According to r2SCAN+rVV10, a freestanding HfO₂ membrane with (111) faces and 3 cation layers, derived from the polar oIII polymorph (Pca2_1) (polar axis c, 1×2 cell, with 1 × (O²⁻ added on the positive face and O²⁻ taken off on the negative face) per 90 Å² cell) (remark: not checked against measurements) has a separation of cation layers 1 and 2 (layer 1 at the face with positive polarization charge) of 2.956 Å and a separation of cation layers 2 and 3 (layer 1 at the face with positive polarization charge) of 2.931 Å.
According to r2SCAN+rVV10, an antipolar Pbca ZrO₂ (100) slab in vacuum (6 cation layers) (indexed on a 10.1 × 5.3 × 5.1 Å cell, with 2 H2O taken up on each face per 27 Å² cell) (remark: not checked against measurements) has a distance between cation planes 1 and 2, counting inward from the surface (average of top and bottom faces) of 2.322 Å, a distance between cation planes 2 and 3, counting inward from the surface (average of top and bottom faces) of 2.707 Å and a distance between cation planes 3 and 4, counting inward from the surface (average of top and bottom faces) of 2.327 Å.
According to r2SCAN+rVV10, a free-standing (001) film of 8 cation layers cut from polar orthorhombic (Pca21) Hf0.5Zr0.5O2 (polar axis c, Hf and Zr in alternate planes, bare, faces named by its polarization as cut) (remark: not checked against measurements; the film left that phase as it relaxed, and what it became depends on the search) has a separation of cation layers 1 and 2 (layer 1 at the face with positive polarization charge) of 2.724 Å, a separation of cation layers 2 and 3 (layer 1 at the face with positive polarization charge) of 2.631 Å, a separation of cation layers 3 and 4 (layer 1 at the face with positive polarization charge) of 2.645 Å, a separation of cation layers 4 and 5 (layer 1 at the face with positive polarization charge) of 2.641 Å, a separation of cation layers 5 and 6 (layer 1 at the face with positive polarization charge) of 2.646 Å and a separation of cation layers 6 and 7 (layer 1 at the face with positive polarization charge) of 2.632 Å.